* zinc blende Al<sub>0.67</sub>Sc<sub>0.33</sub>N co-doped with 2.08% Zn and 2.08% Ti on the cation sites, stress-free, one quasi-random Al30Sc16TiZnN48 cell: r²SCAN+rVV10 average volume per cation 23.39 Å³